First-principles data

r²SCAN run on SrCa2SiH2 [Pnma] finished: density ρ = 2.51 g/cm^3, crystal binding energy relative to isolated atoms = 3.13 eV atom⁻¹
r²SCAN+rVV10 run on ScSe3Y [P2/m] finished: E_form = -2.07 eV atom⁻¹
r²SCAN run on HfLi2O5V2 [C2/m] finished: V/N = 9.6 Å3/atom
r²SCAN+D4 run on Cl3H3NP [Cm] finished: density ρ = 1.85 g/cm^3, energy above the convex hull of competing phases = 88 meV per atom
HSE run on AlOF (aluminum fluoride oxide) [Pnma] finished: E_form = -3.15 eV atom⁻¹
r²SCAN+D4 run on RhO(OH) [R3m] finished: net magnetization = 0.00 μB per atom
r²SCAN run on LaPbSe6Tl [I4cm] finished: net magnetization = 0.00 μB per atom
r²SCAN+U+rVV10 run on GaMoO3 [R-3] finished: maximum local magnetic moment = 1.68 μ_B, μ_0M_s = 0.00 T
GGA-PBEsol run on LuNiPb [P-62m] finished: density ρ = 12.61 g/cm^3, electronic density of states at the Fermi level N(E_F) = 0.36 per eV per atom
r²SCAN run on AlMn2Os2 [I4/mmm] finished: net magnetization = 0.00 μB per atom
r²SCAN run on Ge2Mn2Zr [I4/mmm] finished: maximum local magnetic moment = 2.64 μ_B, μ_0M_s = 0.73 T, abs(P(E_F)) = 4 %, energy gain of the FM state over the most stable alternative spin configuration = 4.4 meV per magnetic atom
r²SCAN+D4 run on Br3NSe2 [P2_1/m] finished: calculated bandgap = 1.43 eV
r²SCAN+U run on CrF6Pd [P-1] finished: energy above the convex hull of competing phases = 42 meV per atom
r²SCAN run on Co3SiTa2 [R-3m] finished: net magnetization = 0.19 μB per atom
r²SCAN+U run on Fe2NaO3 [C2] finished: density ρ = 4.78 g/cm^3, energy above the convex hull of competing phases = 32 meV per atom
G₀W₀@r²SCAN run on F4VZn [I4_1md], start: r²SCAN finished: E_g (G0W0/r2SCAN) = 3.68 eV, smallest same-spin direct gap from G0W0 on top of r²SCAN = 3.72 eV, spin splitting of the conduction band edge (r2SCAN+G0W0) = 0.00 eV, exchange splitting of the valence band maximum from G₀W₀ on top of r²SCAN = 0.00 eV
r²SCAN run on HfPSc8 [P6_3/mmc] finished: density ρ = 3.95 g/cm^3, energy above the convex hull of competing phases = 95 meV per atom, crystal binding energy relative to isolated atoms = 4.46 eV atom⁻¹, electronic density of states at the Fermi level N(E_F) = 0.68 per eV per atom
r²SCAN+U run on AlBi2CrO6 [Pc] finished: maximum local magnetic moment = 2.39 μ_B, μ_0M_s = 0.00 T, energy gain of the FM state over the most stable alternative spin configuration = -12 meV per magnetic atom
r²SCAN run on CrCuTe2 [Fd-3m] finished: V/N = 21.9 Å3/atom
r²SCAN run on AsO8VY2 [I-4m2] finished: density ρ = 4.52 g/cm^3, energy above the convex hull of competing phases = 0 meV per atom, crystal binding energy relative to isolated atoms = 6.17 eV atom⁻¹
r²SCAN run on Fe2NaNi3 [P6/mmm] finished: density ρ = 6.24 g/cm^3, energy above the convex hull of competing phases = 293 meV per atom, crystal binding energy relative to isolated atoms = 3.85 eV atom⁻¹, electronic density of states at the Fermi level N(E_F) = 0.74 per eV per atom
r²SCAN run on BaAu2P4 [C222] finished: net magnetization = 0.00 μB per atom
r²SCAN run on CaMgCu2As2 [P-3m1] finished: density ρ = 5.22 g/cm^3, energy above the convex hull of competing phases = 44 meV per atom, crystal binding energy relative to isolated atoms = 3.56 eV atom⁻¹
r²SCAN+rVV10 run on Th3Pt3Sb4 [I-43d] finished: V/N = 24.2 Å3/atom